Calculated properties

| crystal | symmetry | system | method | remark | result |
|---|---|---|---|---|---|
| Mg2Si (magnesium silicide) | P-62m, no. 189 | (10-10)-oriented surface, 18.2 Å thin film | hybrid DFT (HSE06) | doubtful: it includes the strain energy of another functional's geometry | surface energy 0.9 J/m² |
| TlTaSe3(001) surface | Pnma, no. 62 | 22.1 Å thin film | HISS | doubtful: it includes the strain energy of another functional's geometry | surface energy 0.1 J/m² |
| Mg2ZrO4 | I41/amd, no. 141 | substitutional Au impurity at the Mg site, 1 in every 8 substituted | DFT (LDA) | doubtful | net spin moment of the cell 0.500 μB; largest spin moment on one atom 0.235 μB |
| ordered Hf0.25Ti2.75N4 | Pm, no. 6 | - | DFT (r2SCAN) | - | hole mass (harmonic mean over directions) 0.532 m_e |
| BaCuBiAs | P4/nmm | (100) surface, 6.5 Å film | DFT (r2SCAN) | - | computed band gap 0.0 eV |
| AgInSe2 (silver indium selenide) | R3m, no. 160 | (11-20)-oriented surface, 6.5 Å thin film | DFT (r2SCAN) | - | mean distance to the nearest neighbour 2.546 Å; distance between the film's outermost nuclei 5.098 Å; shortest distance between two atoms 2.485 Å |
| MgBeCd2Te4(010) surface | Cm, no. 8 | 8.8 Å thin film | DFT (PBEsol) | - | computed smallest direct gap 1.914 eV |
| Sc4IrCoNi2(11-20) surface | R-3m, no. 166 | 4.4 Å thin film | r²SCAN+rVV10 | - | density of states within about 0.2 eV of the Fermi level 0.766 states/eV per atom |